At the HSE06 level, a film with its surfaces parallel to the (001) planes of ordered Hf0.5Zr0.5O2 (~7 Å thick ({100} of the parent tetragonal lattice)) shows a conduction band minimum below the vacuum level of 1.67 eV. According to PBE+D3(BJ), an ultrathin sheet of BiSbTe3 [P2_1/m, #11] (2 layers thick) has a conduction band minimum below the vacuum level of 4.35 eV.